Computed values

[MS-B86bl] Nb4TiTa4 (space group Fmmm, no. 69) (remark: doubtful: it includes the strain energy of another functional's geometry): energy relative to the composition-weighted average of Ta5Nb4 and Ti5Nb4 in their Fmmm forms = 8.541 meV/atom
[r²SCAN+SOC] EuHBr (europium hydride bromide) (space group P4/nmm, no. 129): calculated maximum gap around the Fermi energy = 0.251 eV, calculated energy gap between occupied and unoccupied states = 0.251 eV
[r²SCAN] AgC2N3 (silver dicyanamide) (space group Pnma, no. 62), bismuth replacing silver (Bi_Ag), 25% Bi: mean distance between the dopant and its 2 nearest neighbours = 2.405 Å, change in cell volume per atom = 8.783 %
[r²SCAN] InGaZnO4 (IGZO) (space group R3m, no. 160), germanium replacing zinc (Ge_Zn), 1 in 4: a-axis length = 3.320 Å, c-axis lattice parameter = 26.26 Å, mean distance between the dopant and its 4 nearest neighbours = 2.139 Å, change in cell volume per atom = 2.532 %
[HSE06] Li4WO5 (space group P-1), Co substituting for Li (site 2 of 5), 1 in 16: calculated energy gap between occupied and unoccupied states = 1.679 eV, M_tot per cell = 2 μB, maximum site-projected spin moment = 2.194 μB
[HSE06] AlZr2C (space group R-3m, no. 166), (11-20)-oriented surface, 9.9 Å film: density of states within about 0.2 eV of the Fermi energy = 0.537 states/eV per atom
[r²SCAN] Sn2GaZr5 (space group C2/c, no. 15), neutral zirconium-on-tin antisite (Zr_Sn), 32-atom cell: mean radial shift ⟨Δr⟩ of the defect's first neighbours (negative if inward) = -0.026 Å, largest displacement of a host atom = 0.163 Å
[r²SCAN] Hg2Zn4SeTe5 (space group P3m1), Au substituting for Zn (site 1 of 4), 1 in 12: substitutional energy = 1.48 eV
[HSE12s] SnZn2Ag2 (space group P4/mbm, no. 127), (100)-oriented surface, 11.8 Å film: WF = 4.22 eV
[HSE12] K2AlF6, (10-10) film, about 10 Å thick (on the ordered crystal's own axes): WF = 8.90 eV
[HSE06] AlAgMg2S4 (space group I-42m, no. 121): CBM effective mass = 0.25 m_e
[HSE06] Sr2PdGa3 (space group P-6m2), (11-20) surface, 8.7 Å film (remark: doubtful: it includes the strain energy of another functional's geometry): specific surface energy = 0.89 J m⁻²
[r²SCAN+rVV10] MgCoGe (space group P4/nmm), (100) surface, 13.4 Å film: specific surface energy = 1.71 J m⁻²
[LDA] Sc2Br2Cl (space group C2/m, no. 12): calculated maximum gap around the Fermi energy = 0.563 eV, calculated energy gap between occupied and unoccupied states = 0.563 eV
[GGA-PBEsol] FeEuO3 (space group Pnma, no. 62), (100)-oriented surface, 5.3 Å film (remark: not the ground state): density of states within about 0.2 eV of the Fermi energy = 1.456 states/eV per atom, spin polarisation in the vicinity of the Fermi level = 73.13 %, maximum site-projected spin moment = 6.342 μB
[r²SCAN] Mo6W5Ta (space group Immm, no. 71), (001)-oriented surface, 6.7 Å film: density of states within about 0.2 eV of the Fermi energy = 0.832 states/eV per atom
[r²SCAN+rVV10] SnTiNb2S4Se4 (space group C2/m, no. 12): E_f = -1.00 eV per atom
[LDA] LiTl2TiCl6 (space group R-3), (10-10) surface, 6.0 Å film: WF = 4.20 eV
[GGA-PBEsol] Ga4AuAgPt2 (space group Pm, no. 6): E_f = -0.42 eV per atom
[AM05] Ga2InAs2Sb (space group I-4m2, no. 119), silicon replacing gallium (Si_Ga), 1 in 10 (remark: doubtful: it includes the strain energy of another functional's geometry): substitutional energy = 0.83 eV
[r²SCAN] AuScCaSe3 (space group P21/m, no. 11), silver replacing calcium (Ag_Ca), 1 in 4: a-axis length = 7.993 Å, lattice constant b = 3.930 Å, c-axis lattice parameter = 9.094 Å, mean distance between the dopant and its 7 nearest neighbours = 3.048 Å, change in cell volume per atom = 1.805 %
[r²SCAN] Au2Sc3Mg (space group Pmc21, no. 26), neutral gold vacancy (V_Au) (next to 4 Mg and 5 Sc), 24-atom cell: density of states within about 0.4 eV of the Fermi energy = 0.691 states/eV per atom
[vdW-DF3-opt2] Hf6CN2 (space group P-31m, no. 162), (11-20)-oriented surface, 5.6 Å film: density of states within about 0.2 eV of the Fermi energy = 1.132 states/eV per atom
[r²SCAN+SOC] Ta2MnFe (space group Fm-3m), (110) surface, 4.3 Å film: net magnetic moment μ = 0.63 Bohr magnetons per atom
[GGA-PBEsol] Sn2Mn3, film, in (10-11) orientation,, about 9 Å thick, with Ga for the outermost Sn (remark: doubtful): net magnetic moment μ = 0.43 Bohr magnetons per atom
[DD-r²SCANH] CsF2 (space group I4/mmm): calculated maximum gap around the Fermi energy = 4.445 eV, calculated energy gap between occupied and unoccupied states = 4.445 eV
[PBEsol+DMFT] AgMnInTe3 (space group P1): largest long-lived d-shell local moment in the paramagnetic state = 4.798 μB, largest instantaneous d-shell magnetic moment = 4.820 μB
[HSE06] ZnCaBaP2 (space group Cmc21, no. 36), (100)-oriented surface, 8.3 Å film: specific surface energy = 0.88 J m⁻²
[PET-OMat-S (machine-learned potential)] Co2B (dicobalt boride) (space group I4/mcm, no. 140), nickel replacing cobalt (Ni_Co), 1 in 16: substitutional energy = 0.07 eV
[LDA] L12 SnPd3 (space group Pm-3m, no. 221), chromium replacing tin (Cr_Sn), 1 in 8 (remark: doubtful: the moment doesn't fit the electron count, so bands are partly filled on this k-mesh): M_tot per cell = 3.366 μB, maximum site-projected spin moment = 3.003 μB
[r²SCAN] A15 Nb3Si, antimony replacing niobium (Sb_Nb), 1 in 24: a-axis length = 5.119 Å, mean distance between the dopant and its 14 nearest neighbours = 3.047 Å, change in cell volume per atom = 1.223 %
[SevenNet-0 (machine-learned potential)] Mg2NaKP2 (space group P4mm, no. 99), neutral phosphorus vacancy (V_P) (site 2 of 2), 24-atom cell, from the pure elements: formation enthalpy = 2.75 eV